{"compound": "Ba2Ca(O2)3", "space_group": "No. 12", "method": "HSE06", "calculated E_gap [eV]": 3.98}
{"compound": "Zn(OH)2", "space_group": "P212121", "method": "HSE06", "calculated E_gap [eV]": 4.91}
{"compound": "barium hydride fluoride", "space_group": "No. 131", "method": "HSE06", "calculated E_gap [eV]": 4.09}
{"compound": "pyrite copper disulfide", "method": "r2SCAN", "calculated E_gap [eV]": 0.00, "expt.": "band gap = 0 eV (pyrite, a metal, no gap)"}
{"compound": "Tl2MgCl4", "space_group": "I4/mmm", "method": "r2SCAN", "calculated E_gap [eV]": 4.25}
{"compound": "Na2Be3S4", "space_group": "No. 115", "method": "HSE06", "calculated E_gap [eV]": 3.64}
{"compound": "CsSrAl5Sn", "space_group": "No. 129", "method": "r2SCAN+rVV10", "calculated E_gap [eV]": 0.00}
{"compound": "sodium orthotantalate", "space_group": "No. 13", "method": "HSE06", "calculated E_gap [eV]": 6.31}
{"compound": "RbBa3(N3)Te3", "space_group": "No. 10", "method": "r2SCAN", "calculated E_gap [eV]": 2.05}
{"compound": "VMoOsRh", "space_group": "P2/m", "method": "r2SCAN", "calculated E_gap [eV]": 0.00}
{"compound": "tetragonal bismuth chloride oxide", "method": "DD-r2SCANH with spin-orbit coupling", "calculated E_gap [eV]": 3.76, "expt.": "band gap = 3.3 eV (matlockite, indirect, approximate)"}
{"compound": "Na3ScV2O8", "space_group": "C2/m", "method": "HSE06", "calculated E_gap [eV]": 4.80}
{"compound": "Zn3S2F2", "space_group": "No. 119", "method": "HSE06", "calculated E_gap [eV]": 3.80}
{"compound": "NaSmTe2", "space_group": "R-3m", "method": "r2SCAN+rVV10", "remark": "4f levels left out", "calculated E_gap [eV]": 1.39}
{"compound": "L-Mg2NF", "method": "r2SCAN", "calculated E_gap [eV]": 2.91}
{"compound": "chalcopyrite BeCN2", "space_group": "No. 122", "method": "HSE06", "calculated E_gap [eV]": 5.17}